DFT results

Compound; Method; d_TS(Si-H), breaking bond [Å]; H-F bond length in the transition state (forming bond) [Å]; Absolute value of the transition-state imaginary frequency, frozen slab [1/cm]; net Bader charge of the adsorbate at the transition state [e]; Zero-point energy correction to the forward activation energy [eV]
surface reaction Si2H6_ads + F_ads → SiH3SiH2_ads + HF_ads on Si-terminated C54-TiSi2(111); rev-vdW-DF2; 1.90; 1.19; 1041; -0.66; -0.08